ScMg2Ni9 [R-3m, no. 166]; r²SCAN; formation energy from the elements: -0.2 eV per atom
Ca3Ni4Si2 [C2/m, no. 12]; r²SCAN; formation energy from the elements: -0.5 eV per atom
Mn2Pd5Sb [Pbam, no. 55]; r²SCAN; formation energy from the elements: -0.5 eV per atom
MgFe3Cr8O16 [P-4m2, no. 115]; r²SCAN+U; formation energy from the elements: -2.3 eV per atom